Simulation summary

Crystal & Symmetry & Functional & ρ × λ (worst axis) [×10⁻¹⁶ Ω m²] \\
\hline
Au5CaGe2 & Immm & DFT (r2SCAN) & 18.8 \\